First-principles data

Formula, Space group, Case, Theory, Remark, Result
MnK2Br4, "I4/mmm, no. 139", on the lattice of Rb2MnBr4, PBEsol+DMFT, -, long-time d-shell moment in the paramagnet (maximum over sites) 4.865 Bohr magnetons; largest instantaneous d-electron local moment 4.878 Bohr magnetons
ordered GeHgS0.5Te1.5, "P4/mmm, no. 123", -, LDA, -, mean density of states in a window of roughly ±0.2 eV centred on E_F 0.309 states/eV per atom
N2O, "Pnma, no. 62", +1.12% shear strain between [001] and [100], HSE06+D3, doubtful, orientationally averaged effective hole mass (harmonic average) 3.663 m_0
LiPt2Mn, "Fm-3m, no. 225", -, WC, not the ground state, total magnetic moment per atom 1.05 Bohr magnetons per atom
Ag2PbGeO4, "I222, no. 23", at 12 GPa, HSE06, doubtful, electron band mass 0.65 m_0
Co4Ag, R-3m, -, HSE06, -, total magnetic moment per atom 1.52 Bohr magnetons per atom
ScMn2, Fd-3m, -, LDA, doubtful, total magnetic moment per atom 0.00 Bohr magnetons per atom
SrZnBiF, P4/nmm, -, SevenNet-l3i5 (machine-learned potential), -, formation energy per atom -1.64 eV atom⁻¹
Mn6Te5S, "R32, no. 155", -, r2SCAN, not the ground state; doubtful: it relaxed to a cell whose proportions differ from the given one's by over 8%, formation energy per atom -0.52 eV atom⁻¹
InAlFe3Si3, "P-1, no. 2", -2% biaxial strain in the (001) plane, HSE06, -, lattice constant a 4.475 Å; cell parameter along the b axis 6.284 Å; c 7.673 Å; crystallographic density D_x 6.677 g/cm3; mean nearest-neighbour (NN) spacing 2.286 Å; minimum first-shell distance around Fe 2.196 Å
K2SiBr6, "I4/m, no. 87", -, LAK, doubtful, orientationally averaged effective hole mass (harmonic average) 1.320 m_0
RuCo3Rh8Mo4, "Cm, no. 8", -, HSE06, -, total magnetic moment per atom 0.33 Bohr magnetons per atom
ordered Cd0.4Hg0.4Zn0.2Se, "I-4m2, no. 119", -1% uniaxial strain along [001], PET-OMAD-S (machine-learned potential), -, V/N 27.1 Å3/atom
Ni2RuCoSi4, "P4mm, no. 99", -, PBEsol, "doubtful: the average over energy may be far from the value at the Fermi level itself, and can even change the other way", mean density of states in a window of roughly ±0.2 eV centred on E_F 0.442 states/eV per atom
PdRhLaSbAs, "P4/nmm, no. 129", "-4.5% biaxial strain in the (001) plane, other dimensions held", PBEsol, doubtful, mean density of states in a window of roughly ±0.2 eV centred on E_F 0.374 states/eV per atom
CO2, "R-3c, no. 167", at 3 GPa, HSE06+D3, -, ΔV/V_0 -19.16 %
Ba2ZrS2Te2, I4/mmm, -1.5% uniaxial strain along [001], SevenNet-0 (machine-learned potential), -, energy difference ΔE with respect to the unstrained lattice 1.017 meV per atom; uniaxial normal stress (compression negative) -0.682 GPa
Al3In3P5Sb, "P3m1, no. 156", -, PBEsol, -, V/N 24.1 Å3/atom
TaZrK2O6, "Fm-3m, no. 225", +0.75% biaxial strain in the (001) plane, HSEsol, -, V/N 13.5 Å3/atom
Ta2O5, "C2/m, no. 12", -2.4% uniaxial strain along [100], r2SCAN, -, energy difference ΔE with respect to the unstrained lattice 1.603 meV per atom; uniaxial normal stress (compression negative) -0.821 GPa
ordered Al1.5Ga0.5Se3, "Cm, no. 8", +3% biaxial strain in the (001) plane, GLLB-SC, doubtful, electron band mass 0.35 m_0
WTl6O12, "R-3, no. 148", +6.75% shear strain between [11-20] and [0001], revPBE0, -, computed min. direct gap 2.108 eV; median optical transition energy E_med 6.730 eV
Ni3Pt2CoSi6, "P4mm, no. 99", +1% uniaxial strain along [110], PBEsol, -, mean density of states in a window of roughly ±0.4 eV centred on E_F 0.301 states/eV per atom; energy difference ΔE with respect to the unstrained lattice 1.088 meV per atom; uniaxial normal stress (compression negative) 2.848 GPa
Ga2BN3, "Imm2, no. 44", at 5 GPa, HSE06, -, computed min. direct gap 4.250 eV; orientationally averaged effective hole mass (harmonic average) 0.499 m_0